Computed values

Task: estimate the r2SCAN result for Li5NiCuSi2 [P3m1].
Answer: volume 13.7 Å³ per atom

Task: estimate the r2SCAN result for AlSbO4 [Cmmm].
Answer: volume 10.2 Å³ per atom

Q: What does r2SCAN give for ScSiH [Cmcm]?
A: The volume is 12.5 Å³ per atom.

Q: What does r²SCAN+rVV10 give for magnesium indium telluride [P-42m]?
A: The density-of-states mass of the electrons is 0.17 mₑ, the electron mass in the lightest direction is 0.16 mₑ, the electron mass in the heaviest direction is 0.21 mₑ, the electrons' distance to the next band at their edge is 0.16 eV, the density-of-states mass of the holes is 2.07 mₑ and the hole mass in the lightest direction is 0.73 mₑ.